Simulation summary

abstraction reaction O + Ir(Me-amd)(CO)2 → OH + Ir(CH3NC(CH2)NCH3)(CO)2 (gas phase), Me-amd: N,N'-dimethylacetamidinate by ωB97X-D3(BJ) => Hirshfeld charge on the Ir in the first product 0.07 e, O-H distance (new bond in the second product) 0.98 Å, O-H Mayer bond order (new bond in the second product) 0.99, Hirshfeld charge on the O in the second product -0.17 e